At the GGA-PBE level, the (110) surface plane of tetragonal Fe$_{2}$CoPd (P4/mmm) (7.8 Å film) shows a density of states N(E) averaged over approximately E$_{F}$ ± 0.2 eV of 0.895 states/eV per atom, a DOS spin polarization near E$_{F}$ of -56.47 % and a largest on-site spin moment of 3.008 Bohr magnetons.

According to GGA-PBE, the (10$\bar{1}$0) surface plane of trigonal PtCdAl$_{2}$ (P$\bar{3}$m1) (3.6 Å film) has a density of states N(E) averaged over approximately E$_{F}$ ± 0.2 eV of 0.595 states/eV per atom.

According to PBE+D3(BJ), a sheet of VSn2S2Se4 (C2/m) (1 layer) has a density of states N(E) averaged over approximately E$_{F}$ ± 0.2 eV of 0.511 states/eV per atom, a DOS spin polarization near E$_{F}$ of 64.74 % and a largest on-site spin moment of 1.165 Bohr magnetons.

According to GGA-PBE, the (010) surface plane of orthorhombic titanium monosilicide (TiSi) (Cmmm) (10.2 Å film) has a density of states N(E) averaged over approximately E$_{F}$ ± 0.2 eV of 0.709 states/eV per atom.

At the GGA-PBEsol level, the (10$\bar{1}$0) surface plane of trigonal Pt$_{2}$Al$_{3}$ (P$\bar{3}$m1) (10.9 Å film) shows a density of states N(E) averaged over approximately E$_{F}$ ± 0.2 eV of 0.286 states/eV per atom.

According to rVV10, the (10-10) surface of HfN (P63/mmc) (10.9 Å film) has a density of states N(E) averaged over approximately E$_{F}$ ± 0.2 eV of 0.385 states/eV per atom.

According to GGA-PBEsol, the (10$\bar{1}$0) surface plane of trigonal Mo$_{3}$CrN$_{4}$ (P$\bar{3}$m1) (4.9 Å film) (remark: doubtful) has a density of states N(E) averaged over approximately E$_{F}$ ± 0.2 eV of 0.568 states/eV per atom.

According to GGA-PBEsol, the (100) surface plane of TiAl3-type TaGa$_{3}$ (5.7 Å film) has a density of states N(E) averaged over approximately E$_{F}$ ± 0.2 eV of 0.638 states/eV per atom.